Computed values

## amorphous Si3N4 with 4.3 NH2 and 4.3 NH per 100 Å² of surface, reaction Mo(NMe2)4 → MoC8H24N4* (in which the surface's N-Si bond parts; Mo(NMe2)4 = tetrakis(dimethylamido)molybdenum), 1.16 nm² supercell
r²SCAN+rVV10 results
remark: not checked against measurements; a structure isn't fully relaxed; its edge-sharing tetrahedra may be unusually reactive; one patch of a glass that a learned potential made; other bonds change too; the slab has a lower form
reaction energy (from the separated reactants to the adsorbed products): -1.34 eV

## amorphous Ga-Zn mixed oxide with a molar Ga-to-Zn ratio of 1:2, Zn atom (neighbours O at 1.85, 1.87 and 1.99 Å; nearest metal Zn at 3.08 Å; 4.14 Å from the defect) at an O vacancy (charge +1; the missing O was bonded to 4 Zn; nearest metals Zn at 1.8 Å, Zn at 2.2 Å, Zn at 2.2 Å, Zn at 2.5 Å and Zn at 3.3 Å)
r2SCAN results
remark: a learned potential made the glass; it may ionize in a larger cell; this form is never the stable one in HSE06
net s spin on the atom (in its PAW sphere): 0.005 electrons
net p spin on the atom (in its PAW sphere): 0.002 electrons
net d spin on the atom (in its PAW sphere): 0.001 electrons

## amorphous HfO2 with no terminating surface groups, reaction [C4H9S]* + MoCl5 → Cl* + [C4H9S]MoCl4 at a full inhibitor layer of butanethiol (bound by BuSH → C4H9S* + H*; 0.8 per nm²), 1.19 nm² supercell, gas pressure 10 Pa
transition-state theory on rev-vdW-DF2//r²SCAN+rVV10 results
remark: not checked against measurements; one patch of a glass that a learned potential made; with estimated vibrations
Arrhenius activation energy of the reaction from the adsorbed state (400 °C): 1.18 eV
log10 of the rate constant of the reaction from the adsorbed state in s⁻¹ (400 °C): 4.4
log10 of the reverse rate constant in s⁻¹ (400 °C): 7.6
Arrhenius activation energy of desorption of the gaseous product (400 °C): 0.86 eV
log10 of the rate constant of desorption of the gaseous product in s⁻¹ (400 °C): 12.2
log10 of the reaction probability per collision (400 °C): 0.0

## bare ruthenium(0001), reaction CoCp(CO)2 → CoCp(CO)2* (between the inhibitors; CoCp(CO)2 = dicarbonyl(cyclopentadienyl)cobalt) at a full inhibitor layer of (dimethylamino)trimethylsilane (bound by SiMe3(NMe2) → SiC5H14N* + ½ H2; 1.9 per nm²), 1.57 nm² supercell, gas pressure 10 Pa
transition-state theory on rev-vdW-DF2//r²SCAN+rVV10 results
remark: not checked against measurements; from a constrained structure, not a true saddle; the inhibitors move aside, over an unknown barrier; the top may be a constrained point on the way into the layer; with estimated vibrations
log10 of the rate constant of the reaction from the adsorbed state in s⁻¹ (250 °C): 2.5

## superlattice of alternating rutile TiO2 and HfO2 layers in the (001) orientation, Pm structure, 3/3 cation layers per period, no external stress
PBEsol results
remark: not checked against measurements; functionals give different space groups
calculated band gap: 2.4 eV

## Ga2O3 in the amorphous phase, O atom (bonded to 3 Ga; 3.86 Å from the defect) at an O vacancy (charge +2; the missing O was bonded to 3 Ga; nearest metals Ga at 2.1 Å, Ga at 2.1 Å, Ga at 2.3 Å, Ga at 2.7 Å and Ga at 3.1 Å)
HSE06 on r²SCAN geometries results
remark: such values missed their lab check; a learned potential made the glass
quadrupole coupling C_Q of ¹⁷O: 7.14 MHz

## the gas-phase oxidative addition RhCl(CO)2 + NH3 → RhH(NH2)Cl(CO)2
ωB97X-D3(BJ) results
Hirshfeld charge on the Rh in the first reactant: 0.27 e
N-H distance (reacting bond in the second reactant): 1.01 Å
N-H Mayer bond order (reacting bond in the second reactant): 1.00
Hirshfeld charge on the N in the second reactant: -0.33 e

## the gas-phase reaction WCl5 + SiH4 → WHCl4 + SiH3Cl
PBE0-D3(BJ) results
remark: spin-orbit coupling is treated only roughly
magnitude of the transition state's imaginary frequency: 186 cm-1
Si-H distance in the transition state (breaking bond): 1.727 Å
W-Cl distance in the transition state (breaking bond): 2.484 Å
W-H distance in the transition state (forming bond): 1.785 Å
Cl-Si distance in the transition state (forming bond): 2.374 Å

## dissociation of adsorbed cyclo[C(CH)CHCHCHCH] into cyclo[C(C)CHCHCHCH]* and H* on Ir(211)
optB88-vdW//rev-vdW-DF2 results
remark: the same calculation in rev-vdW-DF2 missed its lab check
activation barrier from the adsorbed reactant: 0.50 eV

## SiH3 adsorbed on Si-terminated ZrSi2(021) (axes c < a < b)
optB88-vdW//rev-vdW-DF2 results
remark: the same calculation in rev-vdW-DF2 missed its lab check
formation energy (against SiH4(g) and H2(g)): -1.09 eV

## L12 Al3Zr in Pm-3m
r2SCAN results
lattice constant a: 4.0863 Å
measured: a = 4.073 Å (L1_2, metastable cubic phase)

## solid Zn(C8H14NO)2 (C8H14NO has SMILES CCCN=C(C)C=C(C)[O-]), molecular crystal, space group C2, 2 formula units per primitive cell
r²SCAN+rVV10//rev-vdW-DF2 results
remark: the same calculation in rev-vdW-DF2 missed its lab check on differences between like compounds
static sublimation energy (no vibrations): 150.8 kJ/mol
sublimation enthalpy at 298 K (estimated as the static energy minus 2RT): 145.8 kJ/mol

## Si32P4O74 supercell representing PSG with Si/P = 8, reaction Si-O + NH3 → Si-NH2 + H-O of one molecule with one Si-O bond, TS, one representative site with initial d(Si–O) = 1.61 Å and ∠Si–O–Si = 156°, attacked Si neighbors 4 O, leaving O neighbors 2 Si
r²SCAN+rVV10 results
remark: the glass is a bond-switching model; the attacked bond doesn't fully break; a higher saddle may lie on the way
distance from the attacked Si to the leaving O: 2.50 Å
distance from the attacked Si to the molecule's N: 1.79 Å
distance from the molecule's N to the transferred H: 1.12 Å
distance from the leaving O to the transferred H: 1.36 Å

## 1,2,4-triazole adsorbed on amorphous SiO2 with 4.1 OH per nm², not dissociated, surface concentration 0.69E14 cm-2
r²SCAN+rVV10 results
remark: distant slab atoms move, so it may depend on the cell's size; one small patch, and a learned potential made the glass; the surface is metastable, as it has a lower form
net Bader charge on the adsorbate: 0.07 e
vacuum level shift on adsorption: -0.15 eV

## O vacancy plus added NH near the interface between amorphous SiO2 and the amorphous InGaZnO4 beneath it, 1.3 Å into the a-InGaZnO4 from interface 1
HSE06 results
remark: one site in one model; a metastable level; the glass itself may hold the carrier; includes a wider rearrangement of the stack; this method missed its lab check
transition level above valence band of amorphous InGaZnO4 (+1/0): 0.91 eV

## the gas-phase dissociative ionization e⁻ + HfCl2(NH2)2 → HfCl2(NH2) + NH2⁺ + 2 e⁻
ωB97M-V//ωB97X-D3(BJ) results
remark: not checked against measurements
thermochemical threshold energy at 0 K: 15.74 eV

## gas-phase dissociative ionization e⁻ + In(OiPr) → In⁺ + OiPr + 2 e⁻
PBE0-D3(BJ)//ωB97X-D3(BJ) results
remark: not checked against measurements
thermochemical threshold energy at 0 K: 9.15 eV

## m-ZrO2(-111) hydroxylated with 4.5 bridging OH nm⁻², reaction O-H* + HfCp(OMe)3 → O-Hf(C5H5)(OMe)2* + MeOH (HfCp(OMe)3 = (cyclopentadienyl)trimethoxohafnium), 1.33 nm² supercell, gas pressure 10 Pa
transition-state theory on rev-vdW-DF2//r²SCAN+rVV10 results
remark: this method missed its lab check on sticking probabilities; a lower path may exist; includes a rearrangement of the surface; with estimated vibrations
log10 of the net rate per site in s⁻¹, ignoring competing reactions (150 °C): 0.3
log10 of the net rate per site in s⁻¹, ignoring competing reactions (250 °C): 2.4
log10 of the net rate per site in s⁻¹, ignoring competing reactions (350 °C): 3.7
log10 of the net rate per site in s⁻¹, ignoring competing reactions (450 °C): 4.0

## Al0.75Sc0.25N, layered hexagonal, buckling suppressed by constraint, Y dopant on 16.7% of cation sites, wz (0001) in-plane lattice, ε_∥ = +1%, 1 SQS, Al28Sc12Y8N48
r²SCAN+rVV10 results
effective coordination number of Al: 3.6
mean bond length of Al: 1.897 Å
effective coordination number of Y: 4.5
mean bond length of Y: 2.202 Å
effective coordination number of Sc: 4.4
mean bond length of Sc: 2.081 Å

## gas-phase reaction Ti(NMe2)3(acac) → Ti(NMe2)2(acac) + NMe2, acac: acetylacetonato
PBE0-D3(BJ) results
Ti-N distance to the leaving ligand in the reactant: 1.921 Å
total Wiberg-Mayer bond order to the leaving ligand: 0.98
relaxed force constant of the bond that breaks: 271 N/m
Bader charge on the leaving ligand in the reactant: -0.49 e
electronic dissociation energy to unrelaxed fragments: 307 kJ/mol

## Cl atom loss from gaseous SnCl3(O2CH) to form SnCl2(O2CH)
ωB97M-V//ωB97X-D3(BJ) results
remark: not checked against measurements
bond dissociation energy at 0 K: 3.50 eV

## reaction CHNH2* → NH2* + CH* on Si/Ti-terminated C54-TiSi2(131) (axes a < b < c)
r²SCAN+rVV10//rev-vdW-DF2 results
remark: not checked against measurements
reaction energy (each species adsorbed separately): -0.85 eV

## NiSi2 in Fm-3m, γ-line for a rigid shift of 1/2[1-10] on the (111) plane, glide-plane interlayer distance 1.56 Å, stretched 3% perpendicular to the slip plane, enthalpy at that constant normal stress
PBEsol on r²SCAN geometries results
remark: not checked against measurements
unstable stacking fault energy (relaxed only along the normal): 673 mJ/m²

## dipolar dissociation (DD) channel e⁻ + BOCl → Cl⁻ + [BO]⁺ + e⁻ (gas phase)
CCSD(T)//ωB97X-D3(BJ) results
remark: not checked against measurements
thermochemical threshold energy at 0 K: 14.57 eV